Calculated properties

hydroxylated α-cristobalite SiO2(101) (single silanols, 4.9 OH/nm²), band of the bend of OH bonded to Si (mixed with the Si-O stretch of OH bonded to Si; 2 modes per cell) at the reacting site after the step O-HfI3* + H2O → O-HfI2(OH)* + HI (earlier: HfI4 binds at O-H and loses I as HI), 1.6 nm² surface cell | DFT-PBEsol (remark: not checked against measurements; the product may have lower forms) | out-of-plane IR intensity per cell: 110 km/mol
Si(110) covered with hydrogen except at the reacting site, band of the antisymmetric Sn-H stretch of SnH3 bonded to Si (one mode per cell) at the reacting site after the step SnH4(g) → SnH3* + H* (at two bonded surface atoms (bare Si and bare Si)), 1.3 nm² surface cell | r2SCAN+rVV10 (remark: not checked against measurements; the product may have lower forms) | out-of-plane IR intensity per cell: 0.5 km/mol